According to vdW-DF2, Sn(NMe2)4 adsorbed on clean Ni(111) (intact molecule, surface coverage 1.20 nm^-2) has a shortest adsorbate–surface N–Ni distance of 2.02 Å.